We ran LDA on SnSi4C5 (space group R3m) (+2.4% biaxial strain in the (10-10) plane, other dimensions held) and found that its energy relative to the unstrained cell is 20.26 meV/atom and its mean in-plane stress, positive in tension is 11.53 GPa.
We ran r2SCAN on rhombohedral CoPd (space group R3̄m, No. 166) (-1.5% biaxial strain parallel to (0001)) (remark: not the ground state) and found that its net moment is 0.00 μB per atom. As measured, unstrained CoPd (Fm-3m) has a saturation moment per atom of 1.16 μB (extrapolated to 0 K and infinite field, magnetic induction).
When orthorhombic GeSi₂ (space group Imm2, No. 44) (under 2 GPa pressure) is calculated with GW (G0W0 from PBE), the calculated smallest direct gap is 1.532 eV.
When rhombohedral BrCsPSc (space group R3m, No. 160) is calculated with MACE-MPA-0 (machine-learned potential), the bulk modulus is 32 GPa.